Calculated properties

wurtzite gallium mononitride, sulfur substitutional on nitrogen, charge +1, no free-carrier scattering, averaged over directions by HSE06 (partly with r2SCAN force constants) + T-matrix and Boltzmann transport (remark: the same calculation in r2SCAN missed its lab check on dopants that give free carriers; the defect's scattering is probably a little low) -> defect concentration giving ΔκL/κL,0 = −10% at 300 K 1.7e+19 cm^-3, defect concentration giving ΔκL/κL,0 = −50% at 300 K 3e+20 cm^-3
wurtzite aluminium nitride (space group No. 186), manganese interstitial defect, charge +1, no free-carrier scattering, averaged over directions by HSE06 (partly with r2SCAN force constants) + T-matrix and Boltzmann transport (remark: the same calculation in r2SCAN missed its lab check on dopants that give free carriers; the defect's scattering is probably a little low) -> defect concentration giving ΔκL/κL,0 = −10% at 300 K 9.9e+18 cm^-3, defect concentration giving ΔκL/κL,0 = −50% at 300 K 1.2e+20 cm^-3